Relaxed structures from a DFT study of acetylacetone (enol) adsorbed on bare amorphous HfO2

They can include metastable forms and reference structures, such as a clean host or a free molecule. Learned potentials proposed many of the starting structures, and made any amorphous part.

A slab (C5H14Hf28O61), relaxed in r2SCAN+rVV10 with the first 49 atoms held:
108
Lattice="11.0452 0 0 -0.3012 10.8186 0 0 0 32" pbc="T T F"
H 3.936 6.808 5
O 4.146 7.473 5.655
H 0.503 1.544 6.021
H 2.618 3.776 6.006
O 1.034 0.885 6.479
O 1.971 3.436 6.627
H 6.892 8.544 6.691
O 1.544 9.102 6.869
O 9.528 8.735 7.066
Hf 3.057 7.979 7.209
H 4.377 10.627 7.22
O 2.018 6.307 7.3
O 4.565 9.685 7.311
O 6.901 8.257 7.61
Hf -0.088 9.996 7.559
O 10.165 4.413 7.75
Hf 2.333 1.742 7.914
O 4.261 1.958 7.916
Hf 1.026 4.792 7.981
H 6.879 6.044 7.958
O 9.872 0.572 8.287
O 6.962 5.309 8.578
O 7.571 2.533 8.751
Hf 8.725 8.243 8.782
O 1.72 0.124 8.932
Hf 5.617 9.168 9.042
O 1.548 3.061 9.13
Hf 8.717 4.309 9.109
O 3.958 7.954 9.117
Hf 5.618 2.347 9.356
O 9.403 6.454 9.389
O 10.53 9.066 9.431
O 5.564 0.263 9.567
Hf 8.797 1.012 9.78
O 7.66 9.826 9.836
O 0.983 5.385 9.872
O 5.046 4.194 9.951
O 6.887 7.56 9.973
O 9.74 2.813 10.215
Hf 6.206 5.764 10.69
O 1.466 8.172 10.661
Hf 0.733 10.249 10.7
Hf -0.152 6.857 10.828
Hf 0.517 3.438 10.92
O 7.726 4.499 10.956
O 4.279 2.079 11.061
O 6.846 1.814 11.203
Hf 3.387 7.977 11.179
O 5.192 9.052 11.168
O 9.919 0.142 11.29
O 0.95 1.473 11.338
O 4.127 6.125 11.345
O 10.307 5.037 11.598
O 2.816 10.217 11.562
Hf 5.147 0.303 11.671
Hf 7.387 8.723 11.743
Hf 3.966 3.949 11.762
O 9.415 8.057 11.859
O 2.013 4.105 12.178
O 6.759 6.91 12.412
Hf 7.433 3.119 12.639
O 5.739 4.469 12.648
O 6.662 10.427 12.601
O 0.469 9.846 12.722
O 0.512 6.829 12.883
Hf 10.718 1.012 12.989
O -0.083 3.084 13.248
O 3.064 8.161 13.222
O 8.742 1.645 13.39
O 4.439 0.356 13.56
Hf 10.402 5.104 13.574
O 3.764 3.097 13.733
O 8.412 4.695 13.685
Hf 2.32 10.147 13.739
Hf 10.261 8.557 13.802
O 7.971 8.672 13.947
O 1.542 1.124 13.955
O 6.297 2.491 14.147
Hf 1.854 3.142 14.221
Hf 7.639 6.547 14.174
Hf 2.018 6.816 14.312
Hf 7.663 10.781 14.274
O 9.704 10.447 14.443
O 9.634 6.764 14.638
O 3.579 5.676 14.748
Hf 5.117 4.4 14.821
O 0.983 5 14.763
O 1.062 8.515 14.908
Hf 5.043 1.303 15.347
O 6.406 5.83 15.414
O 3.103 10.64 15.648
O 6.668 0.23 15.69
H 10.355 2.26 16.149
O 1.99 2.565 16.159
O 4.888 3.102 16.236
C 1.247 1.697 16.849
C 2.774 10.778 17.018
C 10.887 2.147 17.104
C 1.712 0.505 17.278
O 4.138 0.897 17.438
H 2.313 8.731 17.371
H 4.044 9.135 17.526
H 3.76 1.773 17.615
H 10.888 3.128 17.582
H 10.333 1.442 17.721
C 3.028 9.472 17.733
H 0.739 10.688 17.839
H 2.9 9.596 18.808

A slab (C5H14Hf28O61), relaxed in r2SCAN+rVV10 with the first 49 atoms held:
108
Lattice="11.0452 0 0 -0.3012 10.8186 0 0 0 32" pbc="T T F"
H 3.936 6.808 5
O 4.146 7.473 5.655
H 0.503 1.544 6.021
H 2.618 3.776 6.006
O 1.034 0.885 6.479
O 1.971 3.436 6.627
H 6.892 8.544 6.691
O 1.544 9.102 6.869
O 9.528 8.735 7.066
Hf 3.057 7.979 7.209
H 4.377 10.627 7.22
O 2.018 6.307 7.3
O 4.565 9.685 7.311
O 6.901 8.257 7.61
Hf -0.088 9.996 7.559
O 10.165 4.413 7.75
Hf 2.333 1.742 7.914
O 4.261 1.958 7.916
Hf 1.026 4.792 7.981
H 6.879 6.044 7.958
O 9.872 0.572 8.287
O 6.962 5.309 8.578
O 7.571 2.533 8.751
Hf 8.725 8.243 8.782
O 1.72 0.124 8.932
Hf 5.617 9.168 9.042
O 1.548 3.061 9.13
Hf 8.717 4.309 9.109
O 3.958 7.954 9.117
Hf 5.618 2.347 9.356
O 9.403 6.454 9.389
O 10.53 9.066 9.431
O 5.564 0.263 9.567
Hf 8.797 1.012 9.78
O 7.66 9.826 9.836
O 0.983 5.385 9.872
O 5.046 4.194 9.951
O 6.887 7.56 9.973
O 9.74 2.813 10.215
Hf 6.206 5.764 10.69
O 1.466 8.172 10.661
Hf 0.733 10.249 10.7
Hf -0.152 6.857 10.828
Hf 0.517 3.438 10.92
O 7.726 4.499 10.956
O 4.279 2.079 11.061
O 6.846 1.814 11.203
Hf 3.387 7.977 11.179
O 5.192 9.052 11.168
O 9.954 0.196 11.289
O 4.168 6.14 11.32
O 1.003 1.497 11.385
O 10.318 5.048 11.619
O 2.813 10.196 11.567
Hf 5.124 0.299 11.665
Hf 3.986 3.969 11.734
Hf 7.381 8.719 11.746
O 9.411 8.087 11.825
O 2.016 4.122 12.145
O 6.764 6.89 12.415
Hf 7.452 3.116 12.629
O 5.764 4.422 12.625
O 6.672 10.448 12.575
O 0.468 9.931 12.723
O 0.473 6.849 12.948
Hf 10.772 1.054 13.034
O -0.038 3.131 13.218
O 3.052 8.127 13.238
O 8.765 1.671 13.392
O 3.814 2.869 13.498
O 4.452 0.242 13.579
Hf 10.402 5.156 13.612
O 8.4 4.709 13.688
Hf 10.256 8.546 13.788
Hf 2.275 10.08 13.767
O 7.929 8.664 13.937
Hf 1.961 3.307 14.025
O 1.582 1.237 14.141
O 6.306 2.501 14.234
O 3.404 5.233 14.206
Hf 7.567 6.52 14.199
Hf 7.687 10.775 14.249
O 9.701 10.453 14.431
Hf 2.104 6.824 14.479
Hf 5.064 4.213 14.714
O 9.564 6.779 14.67
O 0.981 8.634 14.821
O 0.954 4.969 14.858
Hf 5.011 1.155 15.31
O 6.241 5.731 15.342
O 6.723 0.212 15.695
O 3.192 10.364 15.676
O 4.371 2.918 16.042
O 2.985 7.328 16.154
H 2.179 1.311 17.134
C 3.079 10.354 17.062
H 0.968 10.599 17.101
C 3.224 7.765 17.378
C 2.143 0.287 17.511
O 4.547 0.406 17.451
H 4.978 10.621 17.647
C 3.271 9.055 17.774
H 4.31 6.049 18.007
H 2.592 5.987 18.372
C 3.462 6.647 18.351
H 2.078 0.309 18.598
H 3.429 9.206 18.837
H 3.663 7.007 19.358

A slab (C5H14Hf28O61), relaxed in r2SCAN+rVV10 with the first 49 atoms held:
108
Lattice="11.0452 0 0 -0.3012 10.8186 0 0 0 32" pbc="T T F"
H 3.936 6.808 5
O 4.146 7.473 5.655
H 0.503 1.544 6.021
H 2.618 3.776 6.006
O 1.034 0.885 6.479
O 1.971 3.436 6.627
H 6.892 8.544 6.691
O 1.544 9.102 6.869
O 9.528 8.735 7.066
Hf 3.057 7.979 7.209
H 4.377 10.627 7.22
O 2.018 6.307 7.3
O 4.565 9.685 7.311
O 6.901 8.257 7.61
Hf -0.088 9.996 7.559
O 10.165 4.413 7.75
Hf 2.333 1.742 7.914
O 4.261 1.958 7.916
Hf 1.026 4.792 7.981
H 6.879 6.044 7.958
O 9.872 0.572 8.287
O 6.962 5.309 8.578
O 7.571 2.533 8.751
Hf 8.725 8.243 8.782
O 1.72 0.124 8.932
Hf 5.617 9.168 9.042
O 1.548 3.061 9.13
Hf 8.717 4.309 9.109
O 3.958 7.954 9.117
Hf 5.618 2.347 9.356
O 9.403 6.454 9.389
O 10.53 9.066 9.431
O 5.564 0.263 9.567
Hf 8.797 1.012 9.78
O 7.66 9.826 9.836
O 0.983 5.385 9.872
O 5.046 4.194 9.951
O 6.887 7.56 9.973
O 9.74 2.813 10.215
Hf 6.206 5.764 10.69
O 1.466 8.172 10.661
Hf 0.733 10.249 10.7
Hf -0.152 6.857 10.828
Hf 0.517 3.438 10.92
O 7.726 4.499 10.956
O 4.279 2.079 11.061
O 6.846 1.814 11.203
Hf 3.387 7.977 11.179
O 5.192 9.052 11.168
O 9.95 0.185 11.286
O 4.162 6.135 11.334
O 0.995 1.494 11.376
O 2.827 10.192 11.507
Hf 5.119 0.293 11.625
O 10.318 5.062 11.618
Hf 4 3.959 11.746
Hf 7.354 8.724 11.745
O 9.394 8.085 11.812
O 2.025 4.129 12.15
O 6.743 6.891 12.416
Hf 7.448 3.1 12.633
O 5.76 4.415 12.637
O 6.666 10.453 12.57
O 0.469 9.908 12.759
Hf 10.752 1.039 13.027
O 0.467 6.868 12.971
O -0.06 3.136 13.185
O 3.009 8.14 13.276
O 8.762 1.668 13.4
O 4.468 0.268 13.504
O 3.798 2.862 13.541
Hf 10.379 5.162 13.607
O 8.388 4.705 13.688
Hf 10.157 8.561 13.736
O 7.913 8.667 13.913
Hf 2.336 10.184 13.853
Hf 1.927 3.299 14.016
O 1.542 1.263 14.109
O 6.317 2.459 14.202
Hf 7.537 6.495 14.197
O 3.416 5.213 14.285
Hf 7.628 10.799 14.264
O 9.651 10.447 14.425
Hf 2.124 6.748 14.451
O 9.53 6.789 14.646
Hf 5.093 4.117 14.757
O 0.929 4.953 14.843
O 0.914 8.613 14.924
Hf 4.897 1.048 15.316
O 6.239 5.68 15.351
O 3.089 10.604 15.65
O 6.609 0.105 15.69
H 0.775 8.587 15.948
O 4.472 2.843 16.125
O 2.773 7.248 16.256
H 5.064 8.612 16.515
H 5.187 6.983 17.169
C 3.253 7.877 17.295
C 4.74 7.964 17.337
O 0.308 8.387 17.332
C 2.479 8.4 18.299
H 5.097 8.393 18.271
C 1.057 8.523 18.32
H 3.008 8.769 19.167
H 10.42 8.612 19.63
C 0.422 8.909 19.63
H 0.465 9.998 19.727
H 0.943 8.479 20.484

A slab (C5H14Hf28O61), relaxed in r2SCAN+rVV10 with the first 49 atoms held:
108
Lattice="11.0452 0 0 -0.3012 10.8186 0 0 0 32" pbc="T T F"
H 3.936 6.808 5
O 4.146 7.473 5.655
H 0.503 1.544 6.021
H 2.618 3.776 6.006
O 1.034 0.885 6.479
O 1.971 3.436 6.627
H 6.892 8.544 6.691
O 1.544 9.102 6.869
O 9.528 8.735 7.066
Hf 3.057 7.979 7.209
H 4.377 10.627 7.22
O 2.018 6.307 7.3
O 4.565 9.685 7.311
O 6.901 8.257 7.61
Hf -0.088 9.996 7.559
O 10.165 4.413 7.75
Hf 2.333 1.742 7.914
O 4.261 1.958 7.916
Hf 1.026 4.792 7.981
H 6.879 6.044 7.958
O 9.872 0.572 8.287
O 6.962 5.309 8.578
O 7.571 2.533 8.751
Hf 8.725 8.243 8.782
O 1.72 0.124 8.932
Hf 5.617 9.168 9.042
O 1.548 3.061 9.13
Hf 8.717 4.309 9.109
O 3.958 7.954 9.117
Hf 5.618 2.347 9.356
O 9.403 6.454 9.389
O 10.53 9.066 9.431
O 5.564 0.263 9.567
Hf 8.797 1.012 9.78
O 7.66 9.826 9.836
O 0.983 5.385 9.872
O 5.046 4.194 9.951
O 6.887 7.56 9.973
O 9.74 2.813 10.215
Hf 6.206 5.764 10.69
O 1.466 8.172 10.661
Hf 0.733 10.249 10.7
Hf -0.152 6.857 10.828
Hf 0.517 3.438 10.92
O 7.726 4.499 10.956
O 4.279 2.079 11.061
O 6.846 1.814 11.203
Hf 3.387 7.977 11.179
O 5.192 9.052 11.168
O 9.916 0.164 11.295
O 4.156 6.116 11.311
O 0.959 1.481 11.362
O 2.824 10.193 11.463
Hf 5.093 0.266 11.611
O 10.301 5.044 11.581
Hf 7.386 8.726 11.736
Hf 3.983 3.962 11.76
O 9.413 8.071 11.849
O 2.037 4.024 12.174
O 6.759 6.891 12.41
Hf 7.464 3.093 12.631
O 5.752 4.413 12.639
O 6.678 10.444 12.556
O 0.48 9.913 12.75
O 0.491 6.846 12.907
Hf 10.728 1.029 13.012
O 10.937 3.118 13.208
O 3.074 8.149 13.262
O 8.732 1.644 13.413
O 4.482 0.154 13.501
Hf 10.343 5.143 13.555
O 8.352 4.724 13.695
O 3.806 2.792 13.784
Hf 10.283 8.564 13.794
O 7.915 8.664 13.939
Hf 2.294 10.132 13.93
O 1.488 1.214 14.092
Hf 1.882 3.233 14.132
O 3.495 5.287 14.096
O 6.33 2.568 14.236
Hf 7.575 6.568 14.192
Hf 7.637 10.752 14.254
Hf 2.06 6.756 14.36
O 9.674 10.434 14.447
O 9.574 6.787 14.647
Hf 5.135 4.283 14.677
O 0.897 5.009 14.715
O 1.033 8.549 14.877
Hf 4.899 1.125 15.191
O 6.226 5.813 15.34
O 6.569 0.153 15.617
O 3.056 10.81 15.68
O 4.81 2.975 16.332
O 2.183 3.4 16.255
O 2.497 6.455 16.39
H 3.944 3.131 16.742
H 10.905 2.306 17.054
C 1.424 3.714 17.248
C 1.81 6.233 17.438
H 1.037 8.183 17.636
C 0.618 2.576 17.797
C 1.308 4.976 17.835
H 1.256 1.697 17.907
C 1.517 7.436 18.276
H 2.464 7.878 18.594
H 0.12 2.814 18.734
H 0.692 5.002 18.723
H 0.899 7.22 19.144
